[r²SCAN] gallium mononitride, Sc_Ga–B_Ga, charge +1, Cs symmetry, local vibrational mode: the 2nd highest of 8: change in harmonic wavenumber when the defect's boron-11 atom is replaced by boron-10 = 31.1 cm⁻¹
[rev-vdW-DF2] reaction [RhCl(PF3)2]2(g) → 2 Rh(s) + 4 PF3(g) + Cl2(g) (remark: this method missed its lab check, putting depositions too far uphill): Gibbs free energy of reaction at 300 °C and 1 bar partial pressure of each gas = -0.14 eV
[ωB97M-V/SMD//B3LYP-D4] Ge-Ge bond cleavage by F⁻ in the germanium cluster model Ge(OH)2F-GeH3 in water, associative attack at 1 molar etchant, with 3 more water molecules included explicitly (remark: this method missed its lab check): ΔE_elec of I3 relative to the reactant asymptote, bond broken and new group on the central atom = 43.5 kJ mol⁻¹, TS4 (2-fold H transfer) ΔE_el vs. infinitely separated reactants = 63.4 kJ mol⁻¹, electronic energy of the exit-channel complex relative to the separated-reactant asymptote = -72.6 kJ mol⁻¹
[ωB97X-D3(BJ)] protolytic elimination of HF from InF3 + PH3 to form In(PH2)F2 in the gas phase: S(TS) − S(separated reactants) at 298 K and 1 bar on the singlet spin surface = -144.6 J/(mol K), change in zero-point energy on going from the free reactants to the singlet transition state = 0.4 kJ mol⁻¹
[rev-vdW-DF2] β-Si3N4(0001) with NH2 and NH coverages of 6.0 and 6.0 nm⁻², band of the N-H stretch of hydrogen-bonded NH2 bonded to Hf and Si (one mode per cell) at the reacting site after the step N-HfCl2(NH2)* + NH3 → N-HfCl(NH2)2* + HCl (earlier: HfCl4 binds at N-H and loses Cl as HCl, then NH3 replaces the grafted group's Cl with NH2, releasing HCl), simulation cell of 1.5 nm² (remark: not checked against measurements; the product may have lower forms): integrated IR absorption intensity per cell, polarised along the surface normal = 14 km/mol
[r²SCAN] amorphous In-Ga-Zn-O (In:Ga:Zn = 2:1:2), O atom (bonded to 2 In and 1 Ga; to 1 In, 1 Ga and 1 Zn without the defect; 1.96 Å from the defect) at an O vacancy holding one H (charge +1; as H on metal; the missing O was bonded to 2 In and 1 Ga; nearest metals In at 2.0 Å, Ga at 2.0 Å, In at 2.1 Å, Ga at 3.2 Å and Zn at 3.6 Å) (remark: not checked against measurements; a learned potential made the glass; includes a lasting rearrangement of the glass; without the cell's charged background, about 0.2 eV higher per unit of positive charge; with the core hole its sign may differ): initial-state contribution to the O 1s binding energy shift from the average over O atoms in the defect-free film = -0.10 eV, initial-state chemical shift of the O 1s XPS binding energy from the same atom's defect-free value = 0.27 eV
[RPBE] a single Ti adatom on bare WC(0001), ending in W (remark: the same calculation in r2SCAN+rVV10 missed its lab check on barriers): E_a for hopping along the fast-diffusion direction = 0.134 eV
[r2SCAN-D4//ωB97X-D3(BJ)] gaseous CoF(iPr-amd)⁺, quintet, cation of: (N,N'-diisopropylacetamidinato)fluorocobalt (remark: the triplet is spin-contaminated, so the true gap may differ much; a ground state's spin is unsure): ΔE_elec(triplet − quintet) = 0.16 eV
[r2SCAN+rVV10 on rescaled rev-vdW-DF2 geometries] atomic P on the Si-terminated hexagonal MoSi2(10-11) surface, P coverage 1.4 atoms/nm², lowest-energy site (remark: the same calculation in rev-vdW-DF2 missed its lab check on pure metals): energy change on dissociating gaseous PH3 into one P adatom and 3/2 H2(g) (negative if energy is released) = -1.32 eV
[GGA-PBEsol] hydrogen-terminated silicon (100)-(2×1) with one hydrogen atom at each end of every dimer, band of the skeletal bend at CH bonded to two C and Ru (mixed with the skeletal bend at Ru bonded to five C and two Si; bend of CH bonded to two C and Ru; the higher in wavenumber of 2 such; one mode per cell) at the reacting site after the step Si-H* + Ru(EtCp)(dmpd) → Si-Ru(EtCp)* + Hdmpd (dmpd = 2,4-dimethylpentadienyl), simulation cell of 1.2 nm² (remark: the product may have lower forms): harmonic vibrational wavenumber ν̃ = 800 cm⁻¹
[r2SCAN ΔSCF] a-InZnO (In:Zn = 5:1), Zn atom (neighbours O at 1.87, 1.92, 1.96 and 2.21 Å; nearest metal Zn at 2.60 Å; 2.49 Å from the defect) at an O vacancy (charge +2; the missing O was bonded to 1 In and 2 Zn; nearest metals In at 2.2 Å, Zn at 2.3 Å, Zn at 2.5 Å, In at 3.2 Å and In at 3.7 Å) (remark: not checked against measurements; a learned potential made the glass; without the cell's charged background, about 0.2 eV higher per unit of positive charge): Zn 2p XPS binding energy shift vs. the mean over Zn atoms in the defect-free film = 0.44 eV
[r²SCAN] OsAl in Pm-3m, cubic, Sc_Al defect (remark: not checked against measurements): heat of solution of scandium (references: bulk Sc and bulk Al) = 0.21 eV